Computed values

ordered GaTe<sub>0.5</sub>Se<sub>0.5</sub> (space group P6<sub>3</sub>mc, No. 186), -3% biaxial strain in the (0001) plane
functional: r2SCAN+rVV10
volume per atom: 26.3 A^3/atom